First-principles data

Compound	Symmetry	Theory	Debye temperature Θ_D from the average sound velocity [K]
CaMgPtGaO6	R3	MACE-MPA-0 (machine-learned potential)	416.1